First-principles data

1. tantalum carbide Ta8C5 (R-3m, #166): WC (remark: doubtful: it includes the strain energy of another functional's geometry) formation energy -0.6 eV per atom
2. MgSnO2 (Pmn21): DFT (PBEsol) density 4.975 g/cc, average distance from each atom to its closest neighbor 2.039 Å, lattice parameter along the a axis 3.339 Å, cell parameter along the b axis 6.442 Å, c-axis length 5.430 Å, mean bond length between the Sn site and its 4 nearest neighbours 2.337 Å
3. ScIn2AlO6 (Cm): MACE-MPA-0 (machine-learned potential) (remark: without LO-TO splitting) top zone-centre optical mode 689 cm⁻¹
4. GeSe4Sn, ultrathin sheet, in-plane strain: +1.6%, biaxial: DFT-LDA valence band maximum below the vacuum level 6.0 eV
5. AsGeRu6 (R-3m, #166): PW91 N(E) within ~0.2 eV of EF 1.169 states/eV per atom
6. MgZnO2 (R3m): AM05 volume per atom 12 Å3/atom
7. LaO6SbSc2 (R32, #155): DFT (PBEsol) density 5.762 g/cc, average distance from each atom to its closest neighbor 2.119 Å, lattice parameter along the a axis 5.701 Å, c-axis length 13.72 Å, mean bond length between the Sc site and its 6 nearest neighbours 2.087 Å
8. barium strontium titanium oxide BaSrTi2O6 (Cm, #8), (001) in-plane biaxial strain of +4.5%, no out-of-plane cell relaxation: DFT (PBEsol) strain-induced change in total energy 34.29 meV per atom, ⟨σ∥⟩ (tension positive) 8.649 GPa
9. MnRh2O4 (Fd-3m): DFT (PBEsol) volume per atom 11 Å3/atom
10. Ba-Zr-Pb compound BaZrPb6 (P4/mmm, #123): PET-OMat-S (machine-learned potential) bulk modulus K 37 GPa
11. hafnium tantalum niobium nitride HfTa2NbN4 (P2/m, #10): r2SCAN+rVV10 N(E) within ~0.2 eV of EF 0.368 states/eV per atom
12. Hg2SeTe (P3m1, #156): Stillinger-Weber (force field) elastic stiffness c44 14.61 GPa, Poisson's ratio νH in the Hill approximation 0.345, polycrystalline longitudinal sound velocity 2.878 km/s, S-wave velocity of the polycrystalline material 1.401 km/s, ΘD (elastic) 149.5 K
13. defect chalcopyrite Al2CdTe4, uniaxial strain ∥ [100]: -2%: DFT (PBE) strain-induced change in total energy 1.160 meV per atom, uniaxial stress σ (positive in tension) -0.547 GPa
14. titanium niobium vanadium nitride TiNb4VN6 (P3m1, #156): MACE-MPA-0 (machine-learned potential) bulk modulus K 286 GPa
15. vanadium molybdenum nitride VMoN2 (P63/mmc, #194): DFT (PBE) N(E) within ~0.2 eV of EF 0.299 states/eV per atom
16. TiPb2S6 (P-3m1), -1.5% biaxial strain in the (0001) plane: PBE+D3(BJ) strain-induced change in total energy 3.908 meV per atom, ⟨σ∥⟩ (tension positive) -1.924 GPa